Simulation summary

1. Ba4AsSe2F (P2/m): HSE06 average F-site bond length (6 nearest neighbors) 3.239 Å
2. Ba4P2FBr (P2/m): r²SCAN average F-site bond length (6 nearest neighbors) 3.283 Å
3. Rb4HFBr2 (P2/m): r²SCAN average F-site bond length (6 nearest neighbors) 2.972 Å